DFT results

B2OsW2 in Pnnm, r2SCAN structure, axes c < a < b / r2SCAN + Boltzmann transport with a constant mean free path (remark: not checked against measurements) / transverse Lorentz-force magnetoresistance Δρ/ρ (mean over three axes, B × MFP = 100 T nm) 4.0 % / transverse Lorentz-force magnetoresistance Δρ/ρ (mean over three axes, B × MFP = 1000 T nm) 74 % / longitudinal orbital magnetoresistance Δρ/ρ at Bℓ = 100 T nm, averaged over three axes 2.3 % / longitudinal orbital magnetoresistance Δρ/ρ at Bℓ = 1000 T nm, averaged over three axes 31 %